Task: estimate the r2SCAN+rVV10 result for hexagonal Ca$_2$IZn$_2$ [No. 194].
Answer: calcium 3d density of states at the Fermi energy per eV per calcium atom 0.48, zinc 3d density of states at the Fermi energy per eV per zinc atom 0.006 and iodine 5p density of states at the Fermi energy per eV per iodine atom 0.016

Q: What does DFT (r2SCAN) give for orthorhombic Al$_8$Ca$_3$Zn$_3$ [No. 71]?
A: The CIELAB lightness is 84, the CIE a* is 0.00, the color parameter b* is -3 and the CIELAB chroma C* is 3.

Task: estimate the DFT (r2SCAN) result for tetragonal CuHfSi [No. 139].
Answer: atomic volume 15.1 Å³ per atom

Task: estimate the r2SCAN + SOC result for trigonal CrInTe$_2$ [No. 164].
Answer: magnetocrystalline anisotropy coefficient 1.04 MJ/m³ and magnetocrystalline anisotropy energy 0.71 meV per magnetic atom

Q: What does DFT (r2SCAN) give for LiBaMnS3 [P21/m]?
A: The Ba 5p orbital occupancy per atom is 6.0, the occupied Ba 5p band center relative to the valence band maximum is -12.83 eV, the Mn 3d orbital occupancy per atom is 5.3, the occupied Mn 3d band center relative to the valence band maximum is -2.90 eV, the S 3p orbital occupancy per atom is 5.1 and the occupied S 3p band center relative to the valence band maximum is -2.43 eV.

Q: What does r2SCAN+U give for triclinic CrLa$_2$MgO$_6$ [No. 2]?
A: The magnitude of the Mg quadrupole coupling constant is 1.25 MHz, the highest-frequency Mg NQR line is 0.368 MHz, the V$_{zz}$(Cr) is -8.75 ×10²¹ V/m², the asymmetry parameter of the electric field gradient at Cr is 0.05, the magnitude of the Cr quadrupole coupling constant is 31.7 MHz and the highest-frequency Cr NQR line is 15.9 MHz.

Q: What does DFT (r2SCAN) give for rhombohedral GaIr$_3$Na$_4$S$_8$ [No. 166]?
A: The m$_e$* is 0.47 m_0.

Q: What does DFT (r2SCAN) give for La4GaSnO [Cmcm]?
A: The mean La Bader volume is 26.1 Å^3, the mean Ga Bader volume is 39.3 Å^3, the mean Sn Bader volume is 46.0 Å^3 and the mean O Bader volume is 13.4 Å^3.

Task: estimate the DFT (r2SCAN) result for tetragonal Ag$_4$AlSc$_5$ [No. 123].
Answer: shear modulus μ 36.3 GPa, modulus of elasticity 95.8 GPa, Poisson coefficient 0.32, density ρ 5.72 g/cc, B 87.6 GPa and universal elastic anisotropy index 1.4

Task: estimate the r2SCAN shifted to the HSE06 gap result for Ba3CdTc2O9 [P-3m1].
Answer: zero-frequency electronic refractive index 2.99, electronic contribution to the dielectric constant 8.95, static electronic birefringence 1.325, birefringence (λ = 589 nm) 0.582, direct absorption onset at α = 1 μm⁻¹ 1.49 eV and calculated absorption onset relative to the band gap 0.03 eV

Q: What does DFT (r2SCAN) give for CoSbSe [Pmn21]?
A: The compression modulus is 110 GPa.

Task: estimate the DFT (r2SCAN) result for tetragonal FeNiRh$_2$ [No. 119].
Answer: local magnetic moment on Fe 3.28 μ_B and local magnetic moment on Ni 0.87 μ_B

Q: What does DFT (r2SCAN) give for cubic Ru$_2$TaY [No. 225] (remark: metallic, and in good metals electrons carry most of the heat)?
A: The bulk/shear modulus ratio is 2.48, the longitudinal sound velocity is 5.08 km s⁻¹, the shear-wave speed c$_s$ is 2.60 km s⁻¹, the mean acoustic wave velocity is 2.91 km s⁻¹, the Θ$_D$ is 335 K and the lower limit of lattice thermal conductivity is 0.86 W/(m K).

Task: estimate the DFT (r2SCAN) result for hexagonal Ag$_5$Mg$_3$Sn [No. 193].
Answer: formation energy from the elements -0.08 eV per atom

Task: estimate the DFT (r2SCAN) result for hexagonal SSc$_5$Sn$_3$ [No. 193].
Answer: interband contribution to ε$_2$ at 3 eV 10 and interband contribution to ε$_2$ at 5 eV 9.1

Task: estimate the r2SCAN+rVV10 result for tetragonal Ba$_2$NPtSb [No. 123].
Answer: mean Ba Bader volume 26.5 Å^3, mean Pt Bader volume 27.3 Å^3, mean Sb Bader volume 43.1 Å^3 and mean N Bader volume 13.4 Å^3

Q: What does DFT (r2SCAN) give for tetragonal MoNbV [No. 107]?
A: The reflectivity (450 nm) is 59 %, the reflectivity (550 nm) is 61 %, the reflectivity (633 nm) is 62 % and the reflectivity (650 nm) is 62 %.

Q: What does r2SCAN+rVV10 give for tetragonal Ag$_2$Se$_4$V [No. 111]?
A: The atomic volume is 27.0 Å³ per atom.

Task: estimate the DFT (r2SCAN) result for monoclinic Al$_3$C$_3$W$_2$Y$_4$ [No. 15].
Answer: yttrium 4d density of states at the Fermi energy per eV per yttrium atom 0.51, tungsten 5d density of states at the Fermi energy per eV per tungsten atom 0.83, aluminum 3p density of states at the Fermi energy per eV per aluminum atom 0.27 and carbon 2p density of states at the Fermi energy per eV per carbon atom 0.18

Task: estimate the DFT (r2SCAN) result for rhombohedral Ba$_2$LaO$_6$Ru [No. 148].
Answer: Ru 4d orbital occupancy per atom 5.5, occupied Ru 4d band center relative to the valence band maximum -4.03 eV, O 2p orbital occupancy per atom 5.0 and occupied O 2p band center relative to the valence band maximum -2.33 eV

Q: What does DFT (r2SCAN) give for tetragonal AsGe$_3$Ir$_4$Sr$_2$ [No. 115]?
A: The resistivity–mean free path product along the worst axis is 64.5 ×10⁻¹⁶ Ω m².

Q: What does DFT (r2SCAN) give for tetragonal AlAuSn [No. 129]?
A: The atomic volume is 21.4 Å³ per atom.

Task: estimate the DFT (r2SCAN) result for rhombohedral AuCuO$_2$ [No. 166].
Answer: shear modulus μ 51.9 GPa, modulus of elasticity 141 GPa, Poisson coefficient 0.36, density ρ 10.4 g/cc, B 160 GPa and universal elastic anisotropy index 1.7

Q: What does r2SCAN + SOC give for tetragonal AcAgOSe [No. 129]?
A: The valence-band spin splitting Δ$_v$ is 0.00 meV, the valence-band linear Rashba/Dresselhaus spin-splitting coefficient is 0.00 eV Å, the CB spin splitting is 0.00 meV and the spin-splitting parameter α of the conduction band is 0.00 eV Å.